Relaxed structures from a DFT study of the gas-phase protolysis WOCl4 + CH3C(O)OH → WO(CH3C(O)O)Cl3 + HCl

They can include metastable forms and fragments. Learned potentials proposed many of the starting structures.

A free molecule (2 C, 3 Cl, 3 H, 3 O and 1 W atoms, singlet), relaxed in ωB97X-D3(BJ):
12
pbc="F F F"
W -0.201 0.425 1.771
C 0.393 -0.659 -2.102
H -0.214 -0.148 -2.859
H 1.464 -0.493 -2.291
H 0.213 -1.744 -2.135
C 0.057 -0.153 -0.741
O -0.789 0.723 -0.492
O 0.69 -0.654 0.293
Cl 1.306 2.067 1.226
Cl -1.633 1.962 2.599
Cl -1.884 -1.126 1.636
O 0.596 -0.2 3.093

The reactants' complex (2 C, 4 Cl, 4 H, 3 O and 1 W atoms, singlet), relaxed in ωB97X-D3(BJ):
14
pbc="F F F"
W -1.129 -0.036 1.894
Cl 1.011 -0.793 2.31
Cl -2.98 0.695 0.775
Cl -0.476 2.097 2.349
Cl -1.508 -2.154 0.905
O -1.825 -0.407 3.359
C 1.279 0.717 -2.038
H 1.273 0.21 -3.011
H 0.855 1.725 -2.109
H 2.325 0.792 -1.698
C 0.526 -0.082 -1.02
O -0.156 0.451 -0.146
O 0.679 -1.382 -1.126
H 0.127 -1.833 -0.444
